Computed values

1. Co in Fm-3m, Cd on Co's site: RPBE local moment on the solute -0.1 μB, change in the total moment from the defect -2.7 μB